Simulation summary

Formula, Symmetry, Case, Method, Remark, Result
monoclinic SrCa5O6, "C2/m, No. 12", -, hybrid DFT (HSE06), -, lattice constant a 5.956 Å; b-axis length 10.32 Å; lattice parameter c 5.951 Å; calculated density 3.700 g/cm^3; mean NN distance 2.380 Å; β (conventional cell) 109.5 deg
CaPb4S5, Immm, "(010) surface, 8.8 Å film", SG4, -, surface formation energy 0.3 J/m²
Y4CTe2, C2/m, "(001) surface, 14.6 Å film", hybrid DFT (HSE06), doubtful: it includes the strain energy of another functional's geometry, surface formation energy 0.5 J/m²
Ta2W, -, "(110)-oriented film, about 9 Å thick ({611} on the underlying cubic axes), with Mn for the outermost W", DFT (PBEsol), -, E_vac − E_F 4.0 eV
tetragonal Co2Pt2Ni3, "I4/mmm, No. 139", "(101)-oriented surface, 7.8 Å film", DFT (r2SCAN), -, magnetic moment per atom 1.0 Bohr magnetons per atom
monoclinic Zn3Ta2O8, "C2/c, No. 15", "Sc substitutional on Zn (site 2 of 2), 1 in 6", hybrid DFT (HSE06), doubtful: the result may have an error that comes from the set-up or the analysis, highest spin magnetic moment among all atomic sites 0.262 μ_B
Se2S, P21, "Sb substituting for Se (site 2 of 2), 1 in 24", r²SCAN+D3(BJ), -, lattice constant a 4.154 Å; b-axis length 8.233 Å; lattice parameter c 4.775 Å; mean dopant–neighbour distance over the 2 closest atoms 2.552 Å; ΔV_atom/V_atom 0.763 %
Ca2IrCuN, P4/mmm, "Ru substituting for Ir, 1 in 6", optB88-vdW, -, mean density of states in a window of roughly ±0.4 eV centred on E_F 0.379 states/eV per atom
trigonal ScCoP, "P31m, No. 157", "neutral vacant Co site, 27-atom cell", PBEsol+DMFT, -, largest long-lived d-shell local moment in the paramagnetic state 0.544 μ_B; max. d-shell μ_inst 1.468 μ_B
trigonal KNiAu3C6N6, "P312, No. 149", -, optPBE-vdW, -, highest spin magnetic moment among all atomic sites 1.602 μ_B
tetragonal CaLa2Zn, "P4mm, No. 99", "(110)-oriented surface, 10.3 Å film", v2-sregTM, -, E_vac − E_F 2.9 eV
Ge2AlTaO6, -, two-dimensional structure, DFT-LDA, -, valence band maximum below the vacuum level 6.0 eV